[DFT-r2SCAN] monoclinic ZnAgY in C2/m: bare plasma frequency ωpl = 4.02 eV, Fermi velocity vF (rms) = 4.46 ×10⁵ m/s, product of resistivity and mean free path = 15.0 ×10⁻¹⁶ Ω m², ħω_p,min = 3.47 eV, maximum plasma frequency = 4.29 eV, ρλ along the most favorable axis = 12.4 ×10⁻¹⁶ Ω m²
[r2SCAN+rVV10] hexagonal La3BaS4 in P63/mmc: bare plasma frequency ωpl = 3.74 eV, Fermi velocity vF (rms) = 5.48 ×10⁵ m/s, product of resistivity and mean free path = 20.4 ×10⁻¹⁶ Ω m², ħω_p,min = 2.80 eV, maximum plasma frequency = 4.13 eV, ρλ along the most favorable axis = 17.3 ×10⁻¹⁶ Ω m²
[DFT-r2SCAN] tetragonal BePt2Nb in P4/mmm: bare plasma frequency ωpl = 5.84 eV, Fermi velocity vF (rms) = 6.90 ×10⁵ m/s, product of resistivity and mean free path = 11.5 ×10⁻¹⁶ Ω m², ħω_p,min = 5.03 eV, maximum plasma frequency = 6.21 eV, ρλ along the most favorable axis = 9.88 ×10⁻¹⁶ Ω m²
[DFT-r2SCAN] La6RhIn2 in P-62m: bare plasma frequency ωpl = 1.65 eV, Fermi velocity vF (rms) = 1.75 ×10⁵ m/s, product of resistivity and mean free path = 34.3 ×10⁻¹⁶ Ω m², ħω_p,min = 1.17 eV, maximum plasma frequency = 2.34 eV, ρλ along the most favorable axis = 18.1 ×10⁻¹⁶ Ω m²
[DFT-r2SCAN] tetragonal RuNi2LaB in P4/mmm: bare plasma frequency ωpl = 3.24 eV, Fermi velocity vF (rms) = 4.63 ×10⁵ m/s, product of resistivity and mean free path = 25.0 ×10⁻¹⁶ Ω m², ħω_p,min = 2.48 eV, maximum plasma frequency = 4.38 eV, ρλ along the most favorable axis = 13.7 ×10⁻¹⁶ Ω m²
[DFT-r2SCAN] YIr in Pnma: bare plasma frequency ωpl = 1.92 eV, Fermi velocity vF (rms) = 3.69 ×10⁵ m/s, product of resistivity and mean free path = 51.9 ×10⁻¹⁶ Ω m², ħω_p,min = 1.20 eV, maximum plasma frequency = 2.53 eV, ρλ along the most favorable axis = 29.2 ×10⁻¹⁶ Ω m²
[DFT-r2SCAN] orthorhombic Co5Fe7Y in Imm2: bare plasma frequency ωpl = 4.12 eV, Fermi velocity vF (rms) = 3.70 ×10⁵ m/s, product of resistivity and mean free path = 14.6 ×10⁻¹⁶ Ω m², ħω_p,min = 3.94 eV, maximum plasma frequency = 4.42 eV, ρλ along the most favorable axis = 12.8 ×10⁻¹⁶ Ω m²
[DFT-r2SCAN] monoclinic V3Se4 in C2/m: bare plasma frequency ωpl = 0.66 eV, Fermi velocity vF (rms) = 1.90 ×10⁵ m/s, product of resistivity and mean free path = 234 ×10⁻¹⁶ Ω m², ħω_p,min = 0.36 eV, maximum plasma frequency = 0.97 eV, ρλ along the most favorable axis = 114 ×10⁻¹⁶ Ω m²